| Compound | Symmetry | Theory | Result |
|---|---|---|---|
| MnPt2Al4 | P4/mmm | DFT-r2SCAN | shear modulus μ 71 GPa; Young's modulus 184 GPa |
| Zr2Cu | No. 140 | DFT-r2SCAN | mass per unit volume 7.16 g/cm³; formation energy with respect to competing phases 18 meV/atom; crystal binding energy relative to isolated atoms 5.20 eV per atom; total DOS at the Fermi energy 1.29 per eV per atom |